Simulation summary

rVV10 run on C26H8F4N4S2 [P21/c] finished: calculated smallest direct gap = 0.264 eV
GW (G0W0@r2SCAN) run on InSc3N4 [R3m], +2.4% biaxial strain in the (0001) plane finished: calculated smallest direct gap = 2.584 eV
HSE06 hybrid DFT run on CsKZn2Sb2 [P-3m1] finished: calculated smallest direct gap = 1.173 eV, hole mass (harmonic mean over directions) = 0.138 m_e
DFT (PBEsol) run on Ga3Al2N3P2 [Cm] (remark: doubtful: the gap is so narrow that the bands may be crossed or inverted) finished: calculated smallest direct gap = 0.182 eV
HSE06 hybrid DFT run on In2Ga2B4AsP7 [P1], P1 order with 25% unlike pairs finished: calculated smallest direct gap = 0.852 eV, energy relative to the P1 order with 32% unlike pairs = 23.64 meV/atom
HISS+SOC run on C12H8AgN5O3 [C2], at p = 4.5 GPa finished: calculated smallest direct gap = 3.386 eV
GLLB-SC run on ordered PbSr0.5Ca0.5Te2 [P2/m] finished: calculated smallest direct gap = 2.657 eV
TASK run on ZrSn2S4Se2 [C2/m], +3% biaxial strain in the (001) plane finished: calculated smallest direct gap = 1.125 eV
PBEsol0 run on In4Al2PSb5 [P3m1] finished: calculated smallest direct gap = 0.587 eV
PBE0 run on ordered Sn0.5Ge0.5Se0.25S0.25Te0.5 [Pm], at p = 1 GPa (remark: doubtful: the k-points may have missed a band edge, or a crossing of bands) finished: calculated smallest direct gap = 1.091 eV
CAM-B3LYP run on KCdN3O6 [R3] finished: calculated smallest direct gap = 7.614 eV
DFT (PBEsol) run on Mg2V2O7 [P-1], -1.5% biaxial strain in the (001) plane finished: calculated smallest direct gap = 2.788 eV
GLLB-SC run on Be4CdSe5 [P3m1] finished: calculated smallest direct gap = 1.858 eV
PBEsol+SOC run on InAl5P2As4 [P3m1], -1% equibiaxial strain in (0001) finished: calculated smallest direct gap = 0.998 eV
B3LYP run on Sb4S3Te3 [Cm] finished: calculated smallest direct gap = 1.183 eV
HSE06 hybrid DFT run on CaC4O4 [I41/amd], -0.8% uniaxial strain parallel to [100] finished: calculated smallest direct gap = 5.558 eV, energy relative to the unstrained cell = 0.398 meV/atom, uniaxial stress, positive in tension = -0.918 GPa
DD-r2SCANH run on Sc2BiSbO8 [Cmmm] finished: calculated smallest direct gap = 2.514 eV
HSE06 hybrid DFT run on Sc2CuInO5 [P3m1], at 9 GPa finished: calculated smallest direct gap = 0.320 eV
HSE06+D3(BJ) run on C2H6Cl5SeTa [Cmc21], under +3.38% shear between [001] and [100] finished: calculated smallest direct gap = 3.262 eV
r2SCAN-L run on zircon-type HfSiO4 finished: calculated smallest direct gap = 5.977 eV
DSH run on BaZrHf2O7 [C2] finished: calculated smallest direct gap = 6.151 eV
HSE06 hybrid DFT run on KTlI2 [R-3m] finished: calculated smallest direct gap = 3.826 eV, shear modulus (Hill average) = 5.89 GPa, Young's modulus (Hill average) = 15.27 GPa, elastic constant C11 = 19.81 GPa, elastic constant C12 = 7.14 GPa, elastic constant C13 = 10.31 GPa
HSE06 hybrid DFT run on Ba4YBiO8 [Cmmm] finished: calculated smallest direct gap = 3.412 eV
LAK run on La2GeBr2 [P-3m1], +1.12% shear strain between [1-100] and [11-20] finished: calculated smallest direct gap = 0.670 eV
HSE06 hybrid DFT run on Pb2CPNIBr [Pm] finished: calculated smallest direct gap = 2.622 eV
AM05 run on R-Nb2O5 [C2/m] finished: calculated smallest direct gap = 2.998 eV [observed: Nb2O5 (orthorhombic, Pbam): band gap 3.5 eV]
HSE06 hybrid DFT run on Cs2CdPH [P21/m] finished: calculated smallest direct gap = 2.346 eV, hole mass (harmonic mean over directions) = 2.496 m_e, median energy of the optical transitions = 4.700 eV
HSE06+D3 run on C6H6N2O4S [Cc] finished: calculated smallest direct gap = 3.925 eV
r2SCAN meta-GGA run on SbGa3Se4Te2 [Cm], +1.6% uniaxial strain along [100], other dimensions held finished: calculated smallest direct gap = 1.328 eV
B3LYP run on Sn3O4 [P21/c] finished: calculated smallest direct gap = 3.358 eV
HSE06 hybrid DFT run on ZrTi2SnS8 [P3m1] finished: calculated smallest direct gap = 1.420 eV
RS-DDH run on Cs2BiSbO4 [C2] finished: calculated smallest direct gap = 4.244 eV